Simulation summary

InGaZnO4 [P2/m], Cr on Ga's site, Ga and Zn ordered in rows, charge +1, spin 1, about Cs symmetry, nucleus: O with 1 Cr at 1.75 Å and 2 Zn at 2.04 Å, 1.75 Å from the atom with the most spin by HSE06 hybrid DFT => ¹⁷O hyperfine coupling (Axx + Ayy + Azz)/3 2.08 MHz, ¹⁷O dipolar hyperfine coupling T (A∥ = a_iso + 2T) -7.11 MHz, electric quadrupole interaction constant eQV_zz/h of O-17 5.52 MHz, asymmetry parameter of the electric-field-gradient (EFG) tensor 0.29, site spin magnetisation (Voronoi-cell integration) -0.005 electrons, integrated s spin density inside the atomic PAW sphere -0.001 electrons
zircon-type ZrSiO₄, point defect V_Si, charge -3, spin 1/2, about Cs symmetry, nucleus: O with 1 Si at 1.62 Å and 2 Zr at 2.27 to 2.28 Å, 2.23 Å from the atom with the most spin by PBEsol on HSE06 geometries (remark: this charge is never the stable one) => ¹⁷O hyperfine coupling (Axx + Ayy + Azz)/3 -69.9 MHz, ¹⁷O dipolar hyperfine coupling T (A∥ = a_iso + 2T) -16.4 MHz, electric quadrupole interaction constant eQV_zz/h of O-17 -3.97 MHz, site spin magnetisation (Voronoi-cell integration) 0.104 electrons
alpha-quartz SiO2 [P3221], Mg on Si's site next to a vacancy of O, charge +1, spin 1/2, about C1 symmetry, nucleus: O with 2 Si at 1.60 to 1.63 Å, 2.51 Å from the atom with the most spin by PBEsol on HSE06 geometries (remark: HSE06, which gave the structure, may spread the hole too far) => ¹⁷O hyperfine coupling (Axx + Ayy + Azz)/3 -0.85 MHz, ¹⁷O dipolar hyperfine coupling T (A∥ = a_iso + 2T) -11.7 MHz, electric quadrupole interaction constant eQV_zz/h of O-17 -4.82 MHz, site spin magnetisation (Voronoi-cell integration) 0.070 electrons
monoclinic hafnium dioxide, C_O-F_O associate, charge 0, spin 1/2, on the O site with 4 Hf at a mean 2.20 Å and the O site with 3 Hf at a mean 2.08 Å, about C1 symmetry, nucleus: O with 3 Hf at 2.04 to 2.16 Å, 2.99 Å from the atom with the most spin by r²SCAN on HSE06 geometries (remark: this charge is never the stable one; in a test radical the isotropic part was over 25% off the all-electron value) => ¹⁷O hyperfine coupling (Axx + Ayy + Azz)/3 -6.73 MHz, ¹⁷O dipolar hyperfine coupling T (A∥ = a_iso + 2T) -3.80 MHz
monoclinic zirconium oxide, point defect Cu_Zr, charge -2, spin 1/2, about C1 symmetry, nucleus: O with 1 Cu at 1.94 Å and 2 Zr at 2.01 to 2.11 Å, 1.94 Å from the atom with the most spin by DD-PBE0 on HSE06 geometries => ¹⁷O hyperfine coupling (Axx + Ayy + Azz)/3 -44.9 MHz, ¹⁷O dipolar hyperfine coupling T (A∥ = a_iso + 2T) -12.1 MHz, electric quadrupole interaction constant eQV_zz/h of O-17 -2.24 MHz, site spin magnetisation (Voronoi-cell integration) 0.070 electrons
sinoite (disilicon dinitride oxide), O_N-V_N associate, charge +1, spin 1/2, about C1 symmetry, nucleus: O with 2 Si at 1.61 to 1.64 Å, 1.61 Å from the atom with the most spin by DD-PBE0 on HSE06 geometries (remark: this charge is never the stable one) => ¹⁷O hyperfine coupling (Axx + Ayy + Azz)/3 -39.2 MHz, ¹⁷O dipolar hyperfine coupling T (A∥ = a_iso + 2T) -11.5 MHz, electric quadrupole interaction constant eQV_zz/h of O-17 -4.97 MHz, site spin magnetisation (Voronoi-cell integration) 0.068 electrons
β-gallia [C2/m, #12], point defect C_O, charge +3, spin 1/2, on the O site with 3 Ga at a mean 1.91 Å, about C1 symmetry, nucleus: O with 1 C at 1.37 Å and 2 Ga at 1.94 to 2.20 Å, 1.37 Å from the atom with the most spin by DD-PBE0 on HSE06 geometries (remark: this charge is never the stable one) => ¹⁷O hyperfine coupling (Axx + Ayy + Azz)/3 -8.54 MHz, ¹⁷O dipolar hyperfine coupling T (A∥ = a_iso + 2T) -15.0 MHz, electric quadrupole interaction constant eQV_zz/h of O-17 -6.83 MHz, site spin magnetisation (Voronoi-cell integration) 0.081 electrons
magnesium monoxide, point defect C_O, charge +3, spin 1/2, about Cs symmetry, nucleus: O with 1 C at 1.43 Å and 5 Mg at 2.11 to 2.41 Å, 1.43 Å from the atom with the most spin, mean of 2 alike by DD-PBE0 on HSE06 geometries (remark: this charge is never the stable one) => ¹⁷O hyperfine coupling (Axx + Ayy + Azz)/3 -16.8 MHz, ¹⁷O dipolar hyperfine coupling T (A∥ = a_iso + 2T) -18.1 MHz, electric quadrupole interaction constant eQV_zz/h of O-17 -8.40 MHz, site spin magnetisation (Voronoi-cell integration) 0.097 electrons
zinc monoxide, F_O-V_Zn associate, charge +1, spin 1, about Cs symmetry, nucleus: O with 3 Zn at 2.00 to 2.02 Å, with the most spin, mean of 2 alike by HSE06 hybrid DFT => ¹⁷O hyperfine coupling (Axx + Ayy + Azz)/3 -26.8 MHz, ¹⁷O dipolar hyperfine coupling T (A∥ = a_iso + 2T) -62.4 MHz, electric quadrupole interaction constant eQV_zz/h of O-17 -13.3 MHz, asymmetry parameter of the electric-field-gradient (EFG) tensor 0.00, site spin magnetisation (Voronoi-cell integration) 0.855 electrons, integrated s spin density inside the atomic PAW sphere 0.013 electrons
α-aluminium oxide [R-3c, #167], C_O-Hᵢ associate, charge 0, spin 1/2, about C1 symmetry, nucleus: O with 4 Al at 1.86 to 1.99 Å, 2.81 Å from the atom with the most spin by PBEsol on HSE06 geometries => ¹⁷O hyperfine coupling (Axx + Ayy + Azz)/3 -14.1 MHz, ¹⁷O dipolar hyperfine coupling T (A∥ = a_iso + 2T) -6.49 MHz, electric quadrupole interaction constant eQV_zz/h of O-17 2.16 MHz, site spin magnetisation (Voronoi-cell integration) 0.040 electrons
HfZrO4 [Pc], Ga on Hf's site, polar orthorhombic phase, Hf and Zr in alternate (001) planes, charge -2, spin 1/2, about C1 symmetry, nucleus: O with 1 Hf at 2.01 Å, 1 Zr at 2.10 Å and 1 Ga at 2.12 Å, 2.12 Å from the atom with the most spin by r²SCAN on HSE06 geometries (remark: this charge is never the stable one; in a test radical the isotropic part was over 25% off the all-electron value) => ¹⁷O hyperfine coupling (Axx + Ayy + Azz)/3 -54.6 MHz, ¹⁷O dipolar hyperfine coupling T (A∥ = a_iso + 2T) -5.78 MHz
bixbyite indium sesquioxide, Mg_In-V_O associate, charge +2, spin 1/2, on the In site with 6 O at a mean 2.19 Å, about C1 symmetry, nucleus: O with 1 Mg at 2.03 Å and 2 In at 2.26 to 2.27 Å, with the most spin by DD-PBE0 on HSE06 geometries => ¹⁷O hyperfine coupling (Axx + Ayy + Azz)/3 -51.2 MHz, ¹⁷O dipolar hyperfine coupling T (A∥ = a_iso + 2T) -95.6 MHz, electric quadrupole interaction constant eQV_zz/h of O-17 -10.3 MHz, site spin magnetisation (Voronoi-cell integration) 0.625 electrons